Q: What does rev-vdW-DF2 give for tetragonal tantalum iridium ruthenium germanide Ta$_2$Ir$_5$RuGe$_4$ in I4/mmm, tetragonal?
A: The mean density of states in a window of roughly ±0.4 eV centred on E$_F$ is 0.447 states/eV per atom.

Q: What does r²SCAN give for monoclinic cobalt platinum selenide CoPtSe$_4$ in P2/c, monoclinic?
A: The mean density of states in a window of roughly ±0.4 eV centred on E$_F$ is 0.349 states/eV per atom.

Q: What does GGA-PBEsol give for uranium rhodium germanide (URh₂Ge₂) in I4/mmm (+0.8% [100] uniaxial strain)?
A: The mean density of states in a window of roughly ±0.4 eV centred on E$_F$ is 1.602 states/eV per atom, the maximum local spin moment is 1.955 μB, the elastic strain energy is 0.315 meV/atom and the σ$_{uniaxial}$ (tensile > 0) is 0.839 GPa.

Task: estimate the HSE result for trigonal Ta$_2$MoSi$_2$C$_5$ in P3m1, trigonal (P3m1 order with 36% unlike pairs).
Answer: mean density of states in a window of roughly ±0.4 eV centred on E$_F$ 0.304 states/eV per atom

Q: What does MS-PBEl give for Y5ScNi2Zn4 in C2/m (+3% biaxial strain in the (001) plane)?
A: The mean density of states in a window of roughly ±0.4 eV centred on E$_F$ is 0.685 states/eV per atom.

Q: What does BLYP give for monoclinic Hf$_2$TiPd$_2$Ni$_2$Sb$_4$ in Pm, monoclinic (at 4 GPa)?
A: The mean density of states in a window of roughly ±0.4 eV centred on E$_F$ is 0.401 states/eV per atom.

Task: estimate the GGA-PBEsol result for tetragonal indium aluminum selenide In$_2$AlSe$_4$ in P$\bar{4}$2$_1$m, tetragonal.
Answer: mean density of states in a window of roughly ±0.4 eV centred on E$_F$ 0.282 states/eV per atom and ΔE vs. I$\bar{4}$2m order 34.21 meV/atom

Q: What does GGA-PBEsol give for NbMnAl in P63/mmc (spins ferromagnetic)?
A: The mean density of states in a window of roughly ±0.4 eV centred on E$_F$ is 0.750 states/eV per atom, the spin polarization around the Fermi energy is -24.68 % and the maximum local spin moment is 2.289 μB.